Simulation summary

compound	symmetry	system	functional	remark	result
clean Si(001)-2×1	-	reaction GeH3SiH3(g) → GeH2SiH3* + H* (dissociative adsorption) at the two atoms of one dimer (bare Si and bare Si), 2.36 nm² cell	HSE06-D3(BJ)//r2SCAN+rVV10	r2SCAN+rVV10 missed its lab check on barriers	activation barrier (from the adsorbed state) 0.32 eV; transition-state energy (relative to the separated reactants) -0.60 eV; reverse barrier 2.23 eV; overall barrier (largest rise from any state to a later one) 0.32 eV
2H-WS2	P63/mmc	Mn on W's site	DD-RSH-CAM	this method missed its lab check on levels	zero phonon line (electron capture at charge 0) 1.16 eV; relaxation energy (electron capture at charge 0) 0.14 eV; mean phonon energy (electron capture at charge 0) 18 meV; lower bound on the Huang Rhys factor (electron capture at charge 0) 7.6; classical barrier to nonradiative capture (electron capture at charge 0) 1.84 eV; emission peak if radiative (electron capture at charge 0) 1.02 eV
aqueous Si–O hydrolysis (cluster: Si(OH)₂F-OSi(OH)₃, model for: SiO₂, reagent: H2O, assisting species: H₂SO₄)	-	associative reaction path, 1 M etchant as a preformed complex, 3 added explicit waters	ωB97M-V/C-PCM//B3LYP-D4	this method missed its lab check	Gibbs energy of the third intermediate relative to the separated reactants (adduct, 25 °C) 51.2 kJ/mol; Gibbs energy of the fourth transition state relative to the separated reactants (Si-O breaks, 25 °C) 52.8 kJ/mol; Gibbs energy of the product complex relative to the separated reactants (25 °C) 22.8 kJ/mol
corundum (alumina)	-	Ru substitutional on Al (RuAl)	DD-RSH-CAM	less sure for a partly filled d or f shell; an unsure finite-size correction; the host's gap may be too wide	transition level above valence band (-2/-5) 9.22 eV; transition level below conduction band (-2/-5) 0.76 eV
interstitial H in amorphous In-Ga oxide (In:Ga = 1:5)	-	180-atom sample no. 4	HSE06 (relaxed in HSE06) + transition-state theory with r2SCAN prefactors	a learned potential made the glass; the activation energy is too high, to judge by measurements	activation energy of the defect's diffusivity (charge +1, 100 to 400 °C) 1.31 eV; log10 of the diffusivity's Arrhenius prefactor in cm²/s (charge +1, 100 to 400 °C) -1.1
baddeleyite-type hafnium oxide	-	N substitutional on O (NO), charge +2, spin 1/2, on the O site with 3 Hf at a mean 2.08 Å, about C1 symmetry, nucleus: O with 3 Hf at 2.05 to 2.11 Å, 2.71 Å from the atom with the most spin	HSE06 hybrid DFT	-	net p spin on the atom (in its PAW sphere) 0.023 electrons
aqueous C3H4N2	-	singlet, protonated at ring N; ligand, in any protonation state: pyrazole	ωB97M-V/SMD//B3LYP-D4 with 12 explicit outer waters	-	mean total intrinsic atomic orbital charge on the outer waters -0.06 e
a-TiO₂ (4.1 OH/nm²)	-	tetrakis(dimethylamido)hafnium adsorbed on a full inhibitor layer of pyridine (bound by pyridine + H* → C5H6N*; 1.4 per nm²), surface cell area 1.46 nm², p = 10 Pa	transition-state theory on rev-vdW-DF2//r2SCAN+rVV10	not checked against measurements; one patch of a glass that a learned potential made; the reference layer relaxed to a lower form; with estimated vibrations	log10 of the equilibrium fractional coverage by the intact molecule, ignoring reactions (250 °C) -5.7
wz-Al₀.₈₃Sc₀.₁₇N with a cation-site Y concentration of 2.08%	-	zero stress, single Al₃₉Sc₈YN₄₈ SQS, lowest-energy unconstrained switching path found, 48 f.u. reversed	DFT (PBEsol)	not checked against measurements	switching barrier 73.0 meV per formula unit
single H atom adsorbed on the pristine β-Mo₂N(001) surface	-	-	rev-vdW-DF2	-	distance to the nearest Mo atom (at its lowest site) 2.11 Å; height above the clean surface's outermost atom (at its lowest site) 0.01 Å; Bader charge (at its lowest site) -0.43 e; magnitude of its Hirshfeld spin moment (at its lowest site) 0.00 μB
amorphous InGaZnO4 (cooled at 3 K/ps)	-	O atom (bonded to 2 Ga and 1 Zn; 3.18 Å from the defect) at an O vacancy holding one H (charge +1; as H on metal; the missing O was bonded to 2 Ga and 1 Zn; nearest metals Ga at 1.8 Å, Ga at 2.0 Å, Zn at 2.7 Å, Zn at 2.9 Å and Zn at 3.2 Å)	LAK on r2SCAN geometries	such values missed their lab check; a learned potential made the glass	quadrupole coupling C_Q of ¹⁷O 4.30 MHz
breakdown of CH₂NH₂ already adsorbed on ruthenium (101̄1) into CH₂* and NH₂*	-	-	harmonic transition-state theory on RPBE//rev-vdW-DF2	-	log10 of the forward rate constant in s⁻¹ (200 °C) 2.5; log10 of the forward rate constant in s⁻¹ (300 °C) 4.4; log10 of the forward rate constant in s⁻¹ (400 °C) 5.8; log10 of the backward rate constant in s⁻¹ (300 °C, per site at unit coverages) -2.7